compound & case & theory & remark & EB(Mg 2p3/2) (adsorbate-free surface E_vac = 0, calibrated to one experimental line) [eV] \\
\hline
(10-10)-oriented AlN whose outermost Al atoms each carry one NH2 and whose outermost N atoms each carry one H & Mg atom (in C5H5Mg; bonded to 3 C, and to 2 N of the surface) of the adsorbed product of the step N-H* + MgCp2 → N-Mg(C5H5)* + CpH, coverage 1.08 per nm² & PBEsol ΔSCF on r2SCAN+rVV10 geometries & its lab check passed, but had no case like this; its calibration, in a metal, may not carry over; the product may have lower forms & 54.64 \\